transition-state theory on ωB97M-V//r2SCAN+rVV10 predicts that the reaction C5H9O2* + H2 → tBuCOOH + H* at a full inhibitor layer of pivalic acid (bound by tBuCOOH + OH* → C5H9O2* + H2O; 0.7 per nm²) on methylated amorphous SiO2 (a model of SiOCH), with 2.8 Si-CH3 and 1.4 OH per nm² (1.45 nm² cell, gas at 10 Pa) (remark: r2SCAN+rVV10 missed its lab check on layers' densities and losses; one patch of a glass that a learned potential made; the slab may have a lower form) has an Arrhenius activation energy for reaction from the adsorbed state (250 °C) of 1.96 eV, a log10 of the surface reaction rate constant relative to the adsorbed state, k in s⁻¹, T = 250 °C of -9.8, a log10 of the rate constant of the reverse reaction in s⁻¹ at 250 °C of 2.6 and a log10 of the reactive sticking coefficient at 250 °C of -21.6.